Simulation summary

With HSE06, we obtain for Hf2TaC3 (space group I4/mmm) a DOS near E_F (about ±0.2 eV) of 0.166 states/eV per atom. With LDA, we obtain for MoS₂ (space group #166) a DOS near E_F (about ±0.2 eV) of 0.455 states/eV per atom and an average electron speed at the Fermi level of 3.618 10⁵ m/s. With r2SCAN+rVV10, we obtain for BaCrF₆ (space group #166) (remark: doubtful: the run may have ended in a false, metastable or unconverged electronic or spin state) a DOS near E_F (about ±0.2 eV) of 0.626 states/eV per atom. With BEEF-vdW, we obtain for Ba₂HN₂ (space group #15) (+2% equibiaxial strain in (001)) a DOS near E_F (about ±0.2 eV) of 0.439 states/eV per atom, a strain energy per atom of 1.455 meV atom⁻¹ and a mean biaxial stress (tension positive) of 0.680 GPa. Calculations on YGa2Si2 (space group P-3m1) with HSEsol+SOC yield a DOS near E_F (about ±0.2 eV) of 0.239 states/eV per atom. Calculations on MoRh (space group #187) with r2SCAN yield a DOS near E_F (about ±0.2 eV) of 0.908 states/eV per atom, an average electron speed at the Fermi level of 5.002 10⁵ m/s, a direction-averaged ω_p of 6.974 eV, a basal-plane Drude plasma energy ħω_p of 7.203 eV, a Drude ħω_p (c-axis component) of 6.491 eV and an orientationally averaged ρλ figure of merit of 6.040 10⁻¹⁶ Ω m². With LDA, we obtain for AgCa₆Pt (space group #38) (ε_[010] = +2.25%, uniaxial) a DOS near E_F (about ±0.2 eV) of 0.764 states/eV per atom. With r2SCAN, we obtain for Cr4Ru (space group I4/m) (-2% biaxial strain in the (001) plane) a DOS near E_F (about ±0.2 eV) of 1.034 states/eV per atom, a strain energy per atom of 16.28 meV atom⁻¹ and a mean biaxial stress (tension positive) of -11.30 GPa. With r2SCAN+SOC, we obtain for CaInLa₂N (space group #123) (lattice fixed to that of SrLa₂InN) a DOS near E_F (about ±0.2 eV) of 0.361 states/eV per atom. Calculations on GaNiO₃ (space group #194) with optB86b-vdW yield a DOS near E_F (about ±0.2 eV) of 0.266 states/eV per atom, a DOS spin polarization near E_F of 98.80 % and a maximum local spin moment of 0.753 μB. Calculations on BaAgAu2Zn (space group I-4m2) with WC yield a DOS near E_F (about ±0.2 eV) of 0.438 states/eV per atom. With r2SCAN+D3(BJ)-ATM, we obtain for Pt₈Ta (space group #139) (ε_[100] = -1.6%, uniaxial) a DOS near E_F (about ±0.2 eV) of 0.826 states/eV per atom, a strain energy per atom of 3.337 meV atom⁻¹ and a uniaxial stress (tension positive) of -4.451 GPa.